Calculated properties

rVV10 predicts that GaSbTe3 (R3m, rhombohedral) has a calculated band gap E_g of 0.00 eV.
LDA predicts that the Hf-Nb compound Hf3Nb4 (Fmm2, orthorhombic) (remark: doubtful: it includes the strain energy of another functional's geometry) has a ΔE_f of 0.11 eV per atom.